Calculated properties

InAlN₂ (P3m1, No. 156), (112̄0) surface, thickness t = 9.9 Å | PET-MAD-S 1.6 (machine-learned potential) | E_surf 1.51 J/m²
Ga2NAs (P3m1), (11-20) surface, 3.6 Å film | RPBE (remark: doubtful: it includes the strain energy of another functional's geometry) | E_surf 0.01 J/m²
Sr₃GaN₃ (P6₃/m, No. 176), (0001) surface, thickness t = 5.4 Å | PBEsol | mean nearest-neighbour (NN) spacing 2.184 Å | height difference between the highest and lowest nuclei in the film 2.705 Å | minimum atomic pair distance r_min 1.921 Å
Sc₂In₂GaN₅ (Cm, No. 8) | PBEsol | average volume per atom 11.4 Å³/atom
Y₂Ni₂BiSb (R3m, No. 160) | BLYP | computed energy gap 0.31 eV
Al₂GaNP₂ (P3m1, No. 156), (112̄0) surface, thickness t = 5.5 Å | HSE03 | E_vac − E_VBM 5.82 eV
delafossite PtCoO₂, Cu_Co, Cu doping level: 25% | PBEsol | lattice constant a 2.825 Å | c lattice constant 17.83 Å | mean dopant-site bond length (CN = 6) 1.969 Å | change in average atomic volume 1.828 %
AlBN2 (P3m1), (11-20) surface, 8.6 Å film | LDA (remark: doubtful: it includes the strain energy of another functional's geometry) | E_surf 1.22 J/m²
Cu3Au-type MnNi₃ | PBEsol | average DOS within approximately ±0.2 eV of the Fermi level 1.140 states/eV per atom | avg. Fermi velocity vF 2.382 10⁵ m/s | spin polarization around the Fermi energy 11.64 % | maximum local spin moment 3.063 μB [measured: ordered moment 3.2 μB (for Mn, ordered alloy)]
Sb4Se3Te3 (P-1), neutral Se-on-Te antisite (6-fold site), 30-atom cell, from the pure elements | SevenNet-l3i5 (machine-learned potential) | defect formation enthalpy ΔHf -0.29 eV
TiW (Cmmm, No. 65), (100) surface, thickness t = 11.0 Å | r2SCAN | E_surf 2.79 J/m²
zincblende cadmium oxide, neutral V_O, O-rich environment, 32 atoms per supercell | PBE | defect formation enthalpy ΔHf 2.36 eV